First-principles data

NaCoCl4 in P-1 by r2SCAN+U -> net spin moment 0.00 μB per atom
Al2 Mg1 Sr8 in Immm by r2SCAN -> net spin moment 0.00 μB per atom